clean ruthenium (0001) surface, reaction [C6H6N]* + HfCp2Cl2 → Cl* + [C6H6N]Hf(C5H5)2Cl* (HfCp2Cl2 = dichlorobis(cyclopentadienyl)hafnium) at a full inhibitor layer of aniline (bound by aniline → C6H6N* + ½ H2; 1.9 per nm²), surface cell area 1.57 nm² by optB88-vdW//r²SCAN+rVV10 (remark: not checked against measurements) => transition-state energy (relative to the separated reactants) -0.71 eV, activation barrier (from the adsorbed state) 0.34 eV, reaction energy (from the separated reactants to the adsorbed products) -1.32 eV